First-principles data

F2O2Pb2Sr (C2/m, #12)
functional: r2SCAN+rVV10
average of the 2 shortest interatomic distances from the F site: 2.406 Å